Calculated properties

Within optB88-vdW//rev-vdW-DF2, the reaction CHCHC(O)CHCCHC* + O* → CCHC(O)CHCCHC* + OH* on Ru(0001) (remark: not checked against measurements) is found to have a reaction energy at infinite separation of the adsorbed species of 0.38 eV.

the MoO₂(CH₃)I* fragmentation step giving MoO₂I* + CH₃* on an Mo(321) slab was studied in r²SCAN+rVV10//rev-vdW-DF2 (remark: this method puts whole depositions too far uphill), where its reaction energy at infinite separation of the adsorbed species equals -0.35 eV.

the loss of one H atom from adsorbed AlHCl₂ to the W(110) surface, leaving AlCl₂* and H* was studied in RPBE//rev-vdW-DF2 (remark: this method puts whole depositions too far uphill; a pose with a barely broken bond is lower), where its reaction energy at infinite separation of the adsorbed species equals 0.28 eV.

The reaction O-H* + Hf(OtBu)4 → O-Hf(OtBu)3* + tBuOH (Hf(OtBu)4 = tetrakis(tert-butoxo)hafnium) at a full inhibitor layer of butylphosphonic acid (bound by BuPO3H2 + OH* → PC4H10O3* + H2O; 3.3 per nm²), less one molecule per cell, on amorphous HfO2 with 6.7 OH per nm² (1.19 nm² cell) was studied in r²SCAN+rVV10 (remark: not checked against measurements; a surface atom is drawn up, over an unknown barrier; one patch of a glass that a learned potential made; the separated products may be too high), where its overall energy change of reaction from isolated reactants to isolated products equals 0.19 eV.